DFT results

## oxygen interstitial close to the amorphous Al2O3/amorphous In3GaZn2O8 interface, 7.3 Å into amorphous In3GaZn2O8 from interface 2, bonded to 1 In + 1 O + 1 Zn at charge +2 and to 2 In + 2 Zn at charge -2
HISS results
remark: one site in one model; the same calculation in HSE06 missed its lab check
effective U for charge state 0: 1.01 eV
effective U for charge state -1: -0.58 eV

## C interstitial near the SiO2/4H-SiC(1-100) interface, 0.9 Å into the 4H-SiC from interface 1, bonded to 3 C at charge +2, bonded to 3 C + 1 Si at charge -2
TASK results
remark: one site in one model; includes a wider rearrangement of the stack; the defect moves or rebonds away from this site; the same calculation in HSE06 missed its lab check
effective U for charge state +1: 1.35 eV
effective U for charge state 0: 1.13 eV
effective U for charge state -1: 0.43 eV

## regular N atom (as a self-trapping site) near the interface of SiO2 on Si3N4, a-Si3N4 side, 3.1 Å from interface 1, site with 3 Si nearest neighbors
HSE results
remark: one site in one model; this method missed its lab check
effective U for charge state -1: 0.50 eV

## near-interface P vacancy, Al2O3 on In-terminated (001) InP, 2.0 Å from interface 1 toward the InP bulk, top cation-terminated (001) InP/Al2O3 boundary, bonds to 4 In
HSE results
remark: one site in one model; includes a wider rearrangement of the stack; a charge may be bound only by the small cell; this method missed its lab check
effective U for charge state +1: 1.80 eV

## As on Al's site near the interface of Al2O3 on cation-terminated In0.5Ga0.5As(001), 3.2 Å into the amorphous Al2O3 from interface 1, the upper cation-terminated (001) face of In0.5Ga0.5As against Al2O3, at a site bonded to 4 O
HISS results
remark: one site in one model; not converged with the cell's size; the same calculation in HSE06 missed its lab check
effective U for charge state +1: -2.39 eV

## oxygen interstitial close to the amorphous HfO2/amorphous In3GaZn2O8 interface, a-HfO2, 1.4 Å from interface 2, neighbours 2 Hf + 1 O at q = 0, 2 Hf + 1 Zn at q = -2
HISS results
remark: one site in one model; the defect moves or rebonds away from this site; not converged with the cell's size; the same calculation in HSE06 missed its lab check
effective U for charge state -1: -1.97 eV

## Al vacancy near the pseudomorphic Al0.25Ga0.75N/GaN(0001) interface, 1.0 Å from interface 2 into the Al0.25Ga0.75N facing the N-polar (000-1) face of GaN, bonded to 4 N
HSE results
remark: one site in one model; the defect moves or rebonds away from this site; a broken-symmetry spin state; this method missed its lab check
effective U for charge state +2: 0.01 eV
effective U for charge state +1: -0.25 eV

## W_Hf defect near the interface between amorphous HfO2 and the amorphous SiO2 beneath it, a-HfO2 side, 0.3 Å from interface 2, site with 7 O nearest neighbors
HSE results
remark: one site in one model; includes a wider rearrangement of the stack; not converged with the cell's size; this method missed its lab check
effective U for charge state -1: 0.15 eV
effective U for charge state -2: 0.14 eV
effective U for charge state -3: 1.15 eV